Calculations on an In atom (neighbours O at 2.09, 2.11, 2.11, 2.15 and 2.31 Å; nearest metal Ga at 3.09 Å; 4.06 Å from the defect) at an O vacancy holding one H (charge 0; as H on metal; the missing O was bonded to 2 In and 2 Ga; nearest metals Ga at 1.7 Å, Ga at 2.3 Å, In at 2.4 Å, In at 2.6 Å and Ga at 3.6 Å) in indium gallium oxide (amorphous, 1 In per 2 Ga) with HSE06 on r2SCAN geometries (remark: a learned potential made the glass; it may ionize in a larger cell; this form is never the stable one in HSE06) yield a s-like net spin within the atom's PAW radius of 0.004 electrons, a p component of the local spin magnetization in the PAW sphere of 0.002 electrons and a d contribution to the atomic spin moment inside the PAW sphere of 0.001 electrons.
Calculations on P at the coincidence interface of Mo(001) with TiN(001) (substituting for Mo 1.7 Å from the interface plane, one solute atom per 0.79 nm², matched at 8:9 surface cells, rotated by 45°, TiN strained by -0.7% and -0.7%) with r2SCAN (remark: not checked against measurements; an idealized interface, with no sites tried inside the TiN) yield a segregation energy ΔE_seg from a bulk Mo substitutional site (negative if bound) of -2.21 eV.